DFT results

Ge:P (Fd-3m, [P] = 8.1×10²⁰ cm⁻³, 1.85% of Ge sites), neutral dopants arranged periodically, cell fixed to the undoped r2SCAN cell by r2SCAN (remark: not checked against measurements; rough, as the carriers share unlike valleys) → computed band gap change due to dopant-induced lattice strain alone -0.006 eV
Ge:Al (Fd-3m, [Al] = 8.1×10²⁰ cm⁻³, 1.85% of Ge sites), neutral dopants arranged periodically, cell fixed to the undoped r2SCAN cell by r2SCAN (remark: not checked against measurements) → computed band gap change due to dopant-induced lattice strain alone -0.006 eV